Ti6CoCu5 (Cmm2), (010) surface, 6.5 Å film / DFT-LDA / calculated energy band gap 0.00 eV
Ag2ThNa2Se4 (C2/m, No. 12) / HISS / calculated energy band gap 2.35 eV
Pd4Si, (101) film, about 9 Å thick, with Pt for the outermost Pd / HSEsol / calculated energy band gap 0.00 eV
tetragonal Heusler CoRh2Sb / rVV10 / calculated energy band gap 0.00 eV
AlSc2P3 (C222, No. 21) / hybrid DFT (HSE06) / calculated energy band gap 2.28 eV
HfFe4Ge2 (P42/mnm), (100) surface, 3.5 Å film / PBEsol+DMFT / calculated energy band gap 0.00 eV
FeRuTiGe (F-43m, No. 216) / PBEsol+SOC (remark: doubtful: the gap is so narrow that the bands may be crossed or inverted) / calculated energy band gap 0.06 eV
(101)-oriented Au5Co surface (P4/mmm, No. 123), 11.1 Å film / DFT (PBEsol) / calculated energy band gap 0.00 eV
(11-20)-oriented Al4CoRh2Ir surface (R-3m, No. 166), 4.2 Å film / r2SCAN+rVV10 / calculated energy band gap 0.00 eV
(001)-oriented Co3TaTi2 surface (Imma, No. 74), 11.8 Å film / hybrid DFT (HSE06) / calculated energy band gap 0.00 eV
Sn6Fe4Y, thin film exposing the (001) face, about 9 Å thick (on the ordered crystal's own axes), with Si for the outermost Sn / HISS / calculated energy band gap 0.00 eV
CuAgCo (C2/m, No. 12) / r2SCAN+rVV10 / calculated energy band gap 0.00 eV
GaNiMgSr (R3m, No. 160) / HSE12s / calculated energy band gap 0.00 eV
(10-11)-oriented Mn3Ge surface (P6_3/mmc, No. 194), 6.0 Å film / HISS / calculated energy band gap 0.00 eV [expt.: bulk Mn3Ge (phase not stated): band gap = 0 eV (a metal, no gap)]
Cu13Pt2 (P-1, No. 2) / DFT (r2SCAN) / calculated energy band gap 0.00 eV
(100)-oriented UCs2O4 surface (I4/mmm, No. 139), 10.9 Å film / hybrid DFT (HSE06) / calculated energy band gap 2.93 eV